ωB97M-V//ωB97X-D3(BJ) run on formation of the O⁺ fragment ion from gaseous TaO(OH)⁺ by neutral loss of Ta(OH) (remark: not checked against measurements) finished: dissociation energy at 0 K = 14.13 eV
DFT-PBEsol run on P at the Rh(111)‖3C-SiC(111) coincidence interface, SiC being Si-terminated, 1 solute per 0.75 nm², 4:3 surface unit cell match, twist angle 30°, SiC strain 0.7% and 0.7% (remark: not checked against measurements; an idealized interface, with no sites tried inside the SiC) finished: segregation energy from a substitutional site in bulk Rh (negative if bound) (most stable site) = -0.42 eV
harmonic transition-state theory on rev-vdW-DF2 run on elementary step CH3NHCH* + * → CH3NHC* + H* on Ni(111) (remark: this method missed its lab check on barriers) finished: log10 of the forward rate constant in s⁻¹ (200 °C) = 13.0, log10 of the forward rate constant in s⁻¹ (300 °C) = 13.1, log10 of the forward rate constant in s⁻¹ (400 °C) = 13.1, log10 of the backward rate constant in s⁻¹ (300 °C, per site at unit coverages) = 4.9
PBE0-D3(BJ)//ωB97X-D3(BJ) run on protonolysis reaction Ga(CH3)3(g) + HCOOH(g) → Ga(HCOO)(CH3)2(g) + CH4(g) (remark: the same calculation in ωB97M-V missed its lab check on activation energies) finished: activation enthalpy at 298 K (from separated reactants, singlet path) = -35.9 kJ/mol
RPBE on rescaled rev-vdW-DF2 geometries run on Ta in place of one Mo atom 1.2 Å below the Si-terminated hexagonal MoSi2(10-11) surface (remark: the same calculation in rev-vdW-DF2 missed its lab check on pure metals) finished: substitution energy (Ta taken from solid Ta, Mo returned to solid Mo) = 0.18 eV, segregation energy (from the like site 4.6 Å deep, negative if this site is favored) = 0.07 eV
HSE06 + transition-state theory with r²SCAN prefactors run on oxygen vacancy in amorphous indium–gallium–zinc oxide (In:Ga:Zn atomic ratio 2:1:1), 171-atom model no. 7 (remark: a learned potential made the glass; not checked against measurements; corrected for the glass's own relaxation) finished: activation energy of the defect's diffusivity (charge +2, 100 to 400 °C) = 1.26 eV, log10 of the diffusivity's Arrhenius prefactor in cm²/s (charge +2, 100 to 400 °C) = -1.4
r²SCAN+rVV10 run on wurtzite AlN with Mg on 12.5% of the cation sites and Si on 12.5% of the cation sites, stress-free, one quasi-random Al36Mg6Si6N48 cell, single domain finished: clamped-ion piezoelectric constant e33 = -0.41 C/m², internal-strain part of the piezoelectric constant e33 = 1.89 C/m², clamped-ion elastic constant C33 = 468 GPa
r²SCAN on r²SCAN+rVV10 geometries run on phosphosilicate glass with one P to eight Si (modelled as Si32P4O74), one Ar atom, at one cell's lowest site, centred 3.02 Å from the nearest atom of the undisturbed glass, closest contact Ar to O 3.16 Å (remark: not checked against measurements; the glass is a bond-switching model) finished: solution energy (from the free gas, negative if bound) = -0.03 eV